Computed values

| Formula | Space group | System | Functional | Remark | Result |
|---|---|---|---|---|---|
| Cu₂HgIn₂S₅ | P1 | Zn incorporated on the In sublattice (site 1 of 2), 1 in 8 | optPBE-vdW | doubtful: it includes the strain energy of another functional's geometry | substitution energy -0.04 eV |
| Gd₂Ti₂O₇ | Fd-3m | La incorporated on the Gd sublattice, 1 in 8 | r2SCAN | - | substitution energy 0.08 eV |
| Mg₂Rh₄AlSi | P4/mmm | - | HSE06 | - | volume 13.3 Å³/atom |
| KNbO3 | Pm | Ir substituting for Nb, 1 in 6 | PBEsol0 | doubtful: the cell isn't fully relaxed | calculated widest gap near the Fermi level 1.221 eV; calculated gap between filled and empty levels 1.221 eV; net spin moment of the cell 2 μB; largest spin moment on one atom 0.956 μB |
| Cu₄MnTe₂Se₂ | C2 | - | PET-OMat-S (machine-learned potential) | - | formation energy -0.16 eV/atom |
| TiCu₂(100) surface | Cmcm | 11.8 Å film | r2SCAN | - | work function 4.88 eV |
| Ag₃CuIn₃(0001) surface | P6₃/mmc | 11.2 Å film | HSE06 | - | work function 4.25 eV |
| Ni₅Al₃(100) surface | Pbam | 9.9 Å film | MEAM (force field) | - | surface energy 1.91 J/m2 |
| trilayer nickelate La₄Ni₃O₈ | - | Pb incorporated on the Ni sublattice (site 2 of 2), 1 in 6 | r2SCAN | - | lattice constant a 4.019 Å; lattice constant c 26.42 Å; mean distance from the doped site to its 4 nearest neighbours 2.247 Å; change in volume per atom 4.313 % |
| ordered Sn₀.₈Ge₀.₂Te | I4 | - | PBEsol | - | formation energy -0.24 eV/atom |
| ScNi₄Au | F-43m | neutral Au on the Ni site, 24-atom cell, from the pure elements | PBEsol | - | formation energy 0.28 eV |
| Ag₂HgGeS₂Se₂ | Fmm2 | Bi incorporated on the Se sublattice, 1 in 8 | r2SCAN | - | lattice constant a 7.891 Å; lattice constant b 8.441 Å; lattice constant c 11.98 Å; mean distance from the doped site to its 4 nearest neighbours 2.834 Å; change in volume per atom 0.447 % |
| c-Zr₃N₄ | - | Mn incorporated on the Zr sublattice, 1 in 12 | WC | doubtful: the moment doesn't fit the electron count, so bands are partly filled on this k-mesh | net spin moment of the cell 3.725 μB; largest spin moment on one atom 3.449 μB |
| Zr3Fe2Au | P4/mmm | (101) surface, 5.9 Å film | MACE-MPA-0 (machine-learned potential) | - | surface energy 1.82 J/m2 |
| Fe4Co8In3Ga | Pm-3m | - | LDA | doubtful: it includes the strain energy of another functional's geometry | energy of mixing from FeCo2Ga and FeCo2In in the Fm-3m structure 4.157 meV/atom |
| Ba2FeWO6 | Fm-3m | Al substituting for Fe, 1 in 4 | r2SCAN+rVV10 | - | density of states within about 0.4 eV of the Fermi level 0.135 states/eV per atom; spin polarisation near the Fermi level -97.21 %; net spin moment of the cell 11 μB; largest spin moment on one atom 3.642 μB |
| Sr₄Ni₄Sn₇Si | Cm | - | PBEsol | - | formation energy -0.53 eV/atom |
| Rh₂ZnGe(110) surface | Fm-3m | 4.2 Å film | HSE06 | - | density of states within about 0.2 eV of the Fermi level 0.399 states/eV per atom |
| Mg₃Cu₂Zn₂P₄ | P-3m1 | Al incorporated on the Zn sublattice, 1 in 8 | HISS | - | density of states within about 0.4 eV of the Fermi level 0.110 states/eV per atom |
| InPb2I5 | Fmmm | Zn substituting for In, 1 in 4 | WC | - | calculated gap between filled and empty levels 0.223 eV |
| MoNi₂Si₃(11-20) surface | R3m | 7.5 Å film | PBEsol | - | surface energy 2.03 J/m2 |
| AlIn₂Si₃C₃N₃ | P31m | - | PBE0 | - | volume 11.7 Å³/atom |
| TaNi₂Te₃ | P2₁/m | - | HISS | - | calculated band gap 0.00 eV |
| Ti₃Sb(101) surface | I4/mcm | 9.3 Å film | HSE06 | - | work function 3.59 eV |